{"compound": "AlCoSe3", "space_group": "Cmc2_1, #36", "method": "LDA", "remark": "doubtful: it includes the strain energy of another functional's geometry", "formation energy [eV/atom]": -0.5}
{"compound": "Ca3SiO", "space_group": "Imma, #74", "method": "MACE-MPA-0+D3(BJ) (machine-learned potential)", "formation energy [eV/atom]": -1.6}
{"compound": "Hf2ZrS4Te2", "space_group": "P-3m1", "method": "r2SCAN+rVV10", "formation energy [eV/atom]": -1.6}
{"compound": "Ti2VMo2", "space_group": "R-3m, #166", "method": "r2SCAN", "formation energy [eV/atom]": -0.1}
{"compound": "In7N2PAs4", "space_group": "Imm2, #44", "method": "PET-OMAD-S+D3(BJ) (machine-learned potential)", "formation energy [eV/atom]": 0.0}
{"compound": "PtHgF6", "space_group": "R-3, #148", "method": "PBEsol", "formation energy [eV/atom]": -1.4}
{"compound": "HgRhSi2", "space_group": "P4/nmm, #129", "method": "HSE06", "formation energy [eV/atom]": -0.2}
{"compound": "Au7Ni2", "space_group": "P-31m", "method": "OFR2", "remark": "doubtful: it includes the strain energy of another functional's geometry", "formation energy [eV/atom]": 0.1}
{"compound": "Ba4Mg3Li", "space_group": "P4/mmm, #123", "method": "PBEsol", "formation energy [eV/atom]": 0.0}
{"compound": "Sr6Pt2Au", "space_group": "P-31m", "method": "MS-PBEl", "formation energy [eV/atom]": -0.5}
{"compound": "Cs2Hg2Se3", "space_group": "C2/m, #12", "method": "r2SCAN", "formation energy [eV/atom]": -0.8}
{"compound": "Ni4IrCu2", "space_group": "C2/m, #12", "method": "LDA", "remark": "doubtful: it includes the strain energy of another functional's geometry", "formation energy [eV/atom]": 0.0}
{"compound": "TaPd", "space_group": "P4/mmm, #123", "method": "RPA@r2SCAN", "formation energy [eV/atom]": -0.3}
{"compound": "Ti3Ru2Cu", "space_group": "I4/mmm, #139", "system": "I4/mmm chemical order, 67% hetero-pairs", "method": "rSCAN", "remark": "doubtful: it includes the strain energy of another functional's geometry", "formation energy [eV/atom]": -0.5}
{"compound": "HfCuSn", "space_group": "Pnma, #62", "method": "rSCAN", "remark": "doubtful: it includes the strain energy of another functional's geometry", "formation energy [eV/atom]": -0.3}
{"compound": "NbRh", "space_group": "Pmma, #51", "method": "HSE06", "remark": "doubtful: it includes the strain energy of another functional's geometry", "formation energy [eV/atom]": -0.5}
{"compound": "Y2TaNbSn2", "space_group": "P-4m2, #115", "method": "r2SCAN", "formation energy [eV/atom]": -0.5}
{"compound": "HfPtTe4", "space_group": "C2/m", "method": "RPA@r2SCAN", "formation energy [eV/atom]": -0.6}
{"compound": "V6C3P", "space_group": "R3, #146", "method": "r2SCAN", "formation energy [eV/atom]": -0.5}
{"compound": "ZrMoNi2Si4", "space_group": "P4mm, #99", "method": "revTPSS", "remark": "doubtful: it includes the strain energy of another functional's geometry", "formation energy [eV/atom]": -0.6}
{"compound": "KGaBr6", "space_group": "P1, #1", "method": "SCAN", "remark": "doubtful: it includes the strain energy of another functional's geometry", "formation energy [eV/atom]": -1.1}
{"compound": "HfGe3", "space_group": "Cmcm, #63", "method": "MACE-MPA-0 (machine-learned potential)", "formation energy [eV/atom]": -0.3}
{"compound": "SrAl2As2", "space_group": "R-3m, #166", "method": "LDA", "formation energy [eV/atom]": -0.8}
{"compound": "Al2AgCu4", "space_group": "R3m, #160", "method": "SevenNet-0 (machine-learned potential)", "formation energy [eV/atom]": 0.0}
{"compound": "Pb4CdTe5", "space_group": "I4/mmm, #139", "method": "PBEsol", "formation energy [eV/atom]": -0.3}
{"compound": "Zr2Si (dizirconium silicide)", "space_group": "I4/mcm, #140", "observed": "formation enthalpy = -208.5 kJ/mol (tetragonal)", "method": "RPA@r2SCAN", "formation energy [eV/atom]": -0.8}
{"compound": "Lu4AuCu2Ga", "space_group": "R-3m, #166", "method": "LDA", "remark": "doubtful: it includes the strain energy of another functional's geometry", "formation energy [eV/atom]": -0.5}
{"compound": "Ni5AgCu4In2", "space_group": "Cm, #8", "method": "SOGGA", "remark": "doubtful: it includes the strain energy of another functional's geometry", "formation energy [eV/atom]": 0.0}
{"compound": "InBiSSe2", "space_group": "P3m1, #156", "method": "r2SCAN+rVV10", "formation energy [eV/atom]": -0.6}
{"compound": "Co2AgCu", "space_group": "Cm, #8", "method": "PBEsol", "formation energy [eV/atom]": 0.2}
{"compound": "TiSe (titanium monoselenide)", "space_group": "P-6m2, #187", "observed": "TiSe (phase not stated): formation enthalpy = -222 kJ/mol (298.15 K, provisional value, uncertainty 42 kJ/mol, phase homogeneity range uncertain, calorimetry)", "method": "r2SCAN", "formation energy [eV/atom]": -1.3}
{"compound": "HfH2S2", "space_group": "C2/m, #12", "method": "r2SCAN+D3(BJ)", "formation energy [eV/atom]": -1.1}